Calculated properties

Crystal, Space group, System, Method, Remark, Result, measured
tetragonal GeS2, I-42d, -0.5% biaxial strain in the (110) plane, DFT (LDA), -, directionally averaged hole effective mass (harmonic mean) 0.510 m_e; total energy per atom referenced to zero strain 0.203 meV/atom; direction-averaged in-plane stress σip (positive for tension) -0.301 GPa, -
tetragonal KBiHf₂O₆, "P4/mmm, tetragonal", -, DFT (LDA), doubtful, directionally averaged hole effective mass (harmonic mean) 1.736 m_e, -
tetragonal Tl₃ZnCl₅, "I4/mcm, tetragonal", -, DFT (LDA), doubtful, directionally averaged hole effective mass (harmonic mean) 1.247 m_e, -
orthorhombic Hf₃N₂O₃, "Cmcm, orthorhombic", uniaxial [001] strain of +1.5%, rev-vdW-DF2, -, directionally averaged hole effective mass (harmonic mean) 0.984 m_e, -
orthorhombic Pb₂HfSnO₆, "Pmm2, orthorhombic", "uniaxial strain ∥ [100]: +1.6%, transverse dimensions constant", DFT-PBEsol, -, directionally averaged hole effective mass (harmonic mean) 0.630 m_e; total energy per atom referenced to zero strain 2.576 meV/atom; applied uniaxial stress (σ > 0 for tension) 4.056 GPa, -
trigonal ordered Cd₀.₅Mg₀.₅Te, "P3m1, trigonal", +0.8% equibiaxial strain in (0001), DFT-PBEsol, -, directionally averaged hole effective mass (harmonic mean) 0.396 m_e; total energy per atom referenced to zero strain 0.801 meV/atom; direction-averaged in-plane stress σip (positive for tension) 0.526 GPa, -
tetragonal NaMnBi, "P4/nmm, tetragonal", -, TASK, -, directionally averaged hole effective mass (harmonic mean) 0.319 m_e; highest spin magnetic moment among all atomic sites 4.334 μB, "ordered moment = 4.58 μB (PbFCl type, for Mn, extrapolated to 0 K)"
MoAsBr, R3m, -, DFT (LDA), -, directionally averaged hole effective mass (harmonic mean) 1.064 m_e; Hill-averaged shear modulus GH 39.73 GPa; Hill-averaged Young's modulus 97.58 GPa; elastic stiffness constant C11 173.4 GPa; elastic stiffness constant C12 40.50 GPa, -
AlSe, -, "two-dimensional (2D) nanosheet, with the lattice vectors of GaSe", DFT (LDA), -, directionally averaged hole effective mass (harmonic mean) 2.425 m_e, -
trigonal In₃GaSe₃S, "P3m1, trigonal", -, PBE+D3(BJ), -, directionally averaged hole effective mass (harmonic mean) 0.150 m_e; Hill-averaged shear modulus GH 15.86 GPa; Hill-averaged Young's modulus 40.09 GPa; elastic stiffness constant C11 70.97 GPa; elastic stiffness constant C12 22.97 GPa, -
rhombohedral Li₄PCl, "R3̄m, rhombohedral", +2% equibiaxial strain in (0001), DFT (LDA), -, directionally averaged hole effective mass (harmonic mean) 0.454 m_e; total energy per atom referenced to zero strain 3.533 meV/atom; direction-averaged in-plane stress σip (positive for tension) 1.591 GPa, -
rhombohedral ordered ZnS₀.₄Te₀.₆, "R3m, rhombohedral", -, DFT-PBEsol, -, directionally averaged hole effective mass (harmonic mean) 0.198 m_e, -